DFT results

[r²SCAN] FeSbTe (11-1) surface (P2_1/c): surface energy = 0.73 J/m²
[r²SCAN] MnBe3 (111) surface (P4/mmm): surface energy = 2.51 J/m²
[r²SCAN] Ti3Mo3B4 (Amm2), (031) surface: surface energy = 3.27 J/m²
[r²SCAN] NaCl-type indium monophosphide (110) surface: surface energy = 0.62 J/m²; vs lab value: InP (F-43m): surface energy 0.86 J/m² (single crystal, (110) face, indentation bend fracture)
[r²SCAN+rVV10] pentafluorophosphorane (10-13) surface (P6_3/mmc): surface energy = 0.14 J/m²
[r²SCAN] SmRhSn (10-11) surface (P-62m): surface energy = 1.27 J/m²
[r²SCAN] Gd2MoO6 (C2/c), (42-1) surface: surface energy = 0.83 J/m²
[r²SCAN+rVV10] elemental sulfur (11-20) surface (P3_221): surface energy = 0.15 J/m²